Calculated properties

We ran ωB97X-D3(BJ) on gaseous BCl2(acac)⁺ (doublet, cation of: (acetylacetonato)dichloroborane) and found that its B Hirshfeld charge is 0.22 e, its net charge on each Cl atom from Hirshfeld population analysis is 0.14 e, its acac ligand charge (Hirshfeld) is 0.50 e, its Hirshfeld ρs(B) is 0.02, its Hirshfeld spin on each Cl is 0.49 and its Hirshfeld spin population on the acetylacetonato ligand is 0.00.

When gaseous BCl2(Me-amd)⁻ (doublet, anion of: dichloro(N,N'-dimethylacetamidinato)borane) is calculated with ωB97X-D3(BJ), the B Hirshfeld charge is 0.11 e, the least positive chlorine partial atomic charge (Hirshfeld) is -0.27 e, the maximum Cl partial atomic charge (Hirshfeld) is -0.25 e, the Hirshfeld charge on the N,N'-dimethylacetamidinato ligand is -0.58 e, the Hirshfeld ρs(B) is 0.03 and the Hirshfeld spin on each Cl is 0.01.

When gaseous BO2⁻ (singlet, anion of: boron dioxide) is calculated with ωB97X-D3(BJ), the B Hirshfeld charge is 0.16 e and the net charge on each O atom from Hirshfeld population analysis is -0.58 e.

When gaseous BH3(thf)⁻ (doublet, in loosely held pieces, anion of: trihydrido(tetrahydrofuran)boron) is calculated with ωB97X-D3(BJ) (remark: the ion is at best metastable), the B Hirshfeld charge is -0.42 e and the Hirshfeld ρs(B) is 0.76.

When gaseous BH(NEtMe) (name: (ethylmethylamido)hydridoboron) is calculated with ωB97X-D3(BJ), the B Hirshfeld charge is 0.02 e, the Hirshfeld partial charge on the terminal hydrogen bound to the central boron is -0.06 e, the Hirshfeld partial charge on the ethylmethylamino group is 0.04 e, the Hirshfeld ρs(B) is 0.80, the Hirshfeld ρs of the terminal H at the central B is 0.07 and the integrated Hirshfeld spin density on the ethylmethylamido ligand is 0.13.

When gaseous BMe2(NHMe)⁺ (doublet, cation of: dimethyl(methylamino)borane) is calculated with ωB97X-D3(BJ), the B Hirshfeld charge is 0.29 e, the net Hirshfeld charge of each methyl (CH3) ligand is 0.07 e, the Hirshfeld charge on the methylamido ligand is 0.57 e, the Hirshfeld ρs(B) is 0.04, the spin population (Hirshfeld) of each Me ligand is 0.05 and the Hirshfeld spin population on the methylamido ligand is 0.85.

When gaseous BCl(OtBu)⁻ (singlet, in loosely held pieces, anion of: (tert-butoxo)chloroboron) is calculated with ωB97X-D3(BJ), the B Hirshfeld charge is -0.11 e and the Cl Hirshfeld charge is -0.76 e.

We ran ωB97X-D3(BJ) on gaseous BCl2(AsH3)⁻ (singlet, anion of: (arsine)dichloroboron) and found that its B Hirshfeld charge is -0.18 e, its net charge on each Cl atom from Hirshfeld population analysis is -0.28 e and its Hirshfeld charge on the arsine ligand is -0.26 e.